Calculated properties

Formula & Symmetry & Case & Functional & VBM depth below vacuum [eV] \\
\hline
AlAsIn$_4$P$_4$ & #119 & (100)-oriented surface, 4.1 Å film & HSE06 hybrid DFT & 5.63 \\